{"formula": "Zn2Ge3O8", "sg": "C2/m", "case": "(100) surface, 14.4 Å film", "xc": "HISS", "ionization potential [eV]": 8.02}
{"formula": "CsSnF3(010) slab", "sg": "Pnma, no. 62", "case": "9.0 Å slab", "xc": "r2SCAN", "ionization potential [eV]": 5.53}
{"formula": "BaGaAlTe4", "sg": "P4/nbm", "case": "(100) surface, 16.8 Å film", "xc": "HSE12", "ionization potential [eV]": 6.09}
{"formula": "SrCF(010) slab", "sg": "C2/m, no. 12", "case": "8.1 Å slab", "xc": "vdW-DF3-opt1", "ionization potential [eV]": 4.83}
{"formula": "CuAl2Se3I(010) slab", "sg": "Cm, no. 8", "case": "3.9 Å slab", "xc": "PBEsol", "ionization potential [eV]": 5.36}
{"formula": "MgPbF6(11-20) slab", "sg": "R-3, no. 148", "case": "10.6 Å slab", "xc": "r2SCAN", "ionization potential [eV]": 9.67}
{"formula": "anatase-type ZrO2(110) slab", "sg": "I41/amd, no. 141", "case": "5.7 Å slab", "xc": "r2SCAN", "ionization potential [eV]": 6.94}
{"formula": "FrZnBi", "case": "(11-20)-oriented slab, thickness ~9 Å, Sb replacing the outermost Bi atoms", "xc": "HSE06", "ionization potential [eV]": 3.79}